Computed values

Calculations on cubic SrF₂ (#225) with HSE yield a calculated direct gap E_g,dir of 8.923 eV.

With rev-vdW-DF2, we obtain for AlB₃N₄ (#6) (-1% uniaxial strain along [100]) (remark: doubtful) a hole effective mass m_h* harmonically averaged over directions of 0.972 mₑ.

With r²SCAN, we obtain for InAl₃AsBi₃ (#8) (-1.2% biaxial strain in the (001) plane) an a-axis lattice constant of 14.52 angstrom, a lattice constant b of 4.386 angstrom, a lattice parameter c of 7.772 angstrom, a theoretical density of 6.106 g cm⁻³, a mean distance to the closest neighbouring atom of 2.630 angstrom and a shortest Al–neighbor distance in the first coordination shell of 2.466 angstrom.

With r²SCAN, we obtain for Ca₂NH (#164) (-3% uniaxial strain along [0001]) a calculated direct gap E_g,dir of 2.011 eV.

With GGA-PBE, we obtain for the hafnium platinum sulfide Hf₃PtS₈ (#166) a calculated direct gap E_g,dir of 0.756 eV.

With GGA-PBE, we obtain for VHf₃CN₃ (#107) (+0.5% biaxial strain in the (001) plane) (remark: doubtful) an out-of-plane strain ε_⊥ for the (001) orientation of -0.265 %.

Calculations on ZrSiC₂ (#160) (+1.6% uniaxial strain along [0001]) with GGA-PBEsol yield a hole effective mass m_h* harmonically averaged over directions of 0.774 mₑ, a ΔE vs. the undeformed cell of 3.215 meV per atom and an applied uniaxial stress (σ > 0 for tension) of 4.956 GPa.

With r²SCAN, we obtain for GaAlP2 (P3m1) a lowest optical phonon frequency at Γ (imaginary shown as negative) of 96.86 1/cm, a direction-averaged optical dielectric constant of 8.314 and a n_avg (long-wavelength limit, mean over directions) of 2.883.

With GGA-PBEsol, we obtain for the magnesium cadmium cobalt oxide MgCd₂CoO₄ (#8) (-3% uniaxial strain along [001]) a DOS within ~0.4 eV of E_F of 0.328 states/eV per atom, a maximum site-projected spin moment of 2.212 μ_B, a ΔE vs. the undeformed cell of 3.028 meV per atom and an applied uniaxial stress (σ > 0 for tension) of -2.158 GPa.

With r²SCAN, we obtain for Zn₃S₂Se (#119) (-1% biaxial strain in the (001) plane) a volume of 20 Å³/atom.

With HSE06@PBE, we obtain for ordered In₀.₅Ga₀.₅Se (#156) a calculated E_gap of 1.0 eV.

Calculations on GeScInSe4 (I-4m2) with LAK yield a volume of 25 Å³/atom.

With GGA-PBE, we obtain for NiIrGeSi (#6) (-1.5% biaxial strain in the (001) plane) a volume of 14 Å³/atom.

Calculations on the Pt-Pd-Ni compound PtPd₂Ni (#25) with PET-OMat-S (machine-learned potential) (remark: without LO-TO splitting) yield a highest-frequency Γ mode without LO–TO splitting of 215 1/cm.

Calculations on SiO₂ (#74) with GGA-PBE yield an a-axis lattice constant of 5.287 angstrom, a lattice constant b of 9.664 angstrom, a lattice parameter c of 8.938 angstrom, a theoretical density of 1.748 g cm⁻³, a mean distance to the closest neighbouring atom of 1.617 angstrom and a shortest O–neighbor distance in the first coordination shell of 1.611 angstrom. Experimentally, SiO2 (amorphous, fused quartz fiber) has a density of 2.2 g/cm³.

Calculations on the hafnium platinum germanide HfPtGe (#216) (on the lattice of TiPtGe) with LDA yield a lowest optical phonon frequency at Γ (imaginary shown as negative) of 212.0 1/cm, a direction-averaged optical dielectric constant of 15.26, a n_avg (long-wavelength limit, mean over directions) of 3.906 and an optical anisotropy Δn (n_e − n_o) of 0.000.